{"compound": "Ca₄Ag₂ZnGa", "space_group": "R3̄m", "system": "Li atom occupying an Ag lattice site (Li_{Ag}), 1 in 8", "method": "r2SCAN meta-GGA", "electronic density of states near the Fermi level (within about 0.4 eV) [states/eV per atom]": 0.604}
{"compound": "Li2O", "space_group": "Pnma", "system": "Re substituting for Li (3-fold site), 6.25% Re", "method": "MN15", "theoretical ε(lowest unoccupied) − ε(highest occupied) [eV]": 4.483}
{"compound": "Sc₂Rh₃Ga(101̄0) surface", "space_group": "P3̄m1", "system": "3.8 Å film", "method": "HSE06 hybrid DFT", "electronic density of states near the Fermi level (within about 0.2 eV) [states/eV per atom]": 0.299}
{"compound": "AgCl", "space_group": "R3m", "system": "Cu substituting for Ag (site 1 of 4), 1 in 16", "method": "GFN1-xTB (tight binding)", "theoretical largest energy gap near the Fermi level [eV]": 1.936, "theoretical ε(lowest unoccupied) − ε(highest occupied) [eV]": 1.936, "measured": "undoped AgCl (rock salt, Fm-3m): band gap = 3.25 eV (indirect)"}
{"compound": "Zr₃Fe(100) surface", "space_group": "Cmcm", "system": "6.5 Å film", "method": "HSEsol", "theoretical energy band gap [eV]": 0.00}
{"compound": "ZrInSn(001) surface", "space_group": "Cmcm", "system": "6.2 Å film", "method": "HSEsol", "work function [eV]": 4.04}
{"compound": "HfGeO₄", "space_group": "P4̄2₁m", "system": "Ga atom occupying a Ge lattice site (Ga_{Ge}), 1 in 4", "method": "DFT (PBEsol)", "energy of substitution [eV]": 1.12}
{"compound": "InAl₃N₄(112̄0) surface", "space_group": "R3m", "system": "4.8 Å film", "method": "r2SCAN meta-GGA", "VBM depth below vacuum [eV]": 5.13}
{"compound": "PbSn5Te6", "space_group": "C2/m", "system": "(010) surface, 13.4 Å film", "method": "DFT-LDA", "remark": "doubtful: it includes the strain energy of another functional's geometry", "surface energy γ [J/m²]": 0.43}
{"compound": "NbCo₂Cu", "space_group": "Fm3̄m", "system": "Au atom occupying a Cu lattice site (Au_{Cu}), 1 in 8", "method": "HSE06 hybrid DFT", "energy of substitution [eV]": 0.57}
{"compound": "Fe₄Pt₃Ni₇", "space_group": "P4/mmm", "method": "DFT (PBEsol)", "bulk modulus B0 [GPa]": 229}
{"compound": "Hf₂CrN₃", "space_group": "I4/mmm", "method": "PBEsol+DMFT", "largest local d moment surviving at long times in the paramagnet [Bohr magnetons]": 2.753, "maximum short-time (τ = 0) d-shell moment [Bohr magnetons]": 3.100}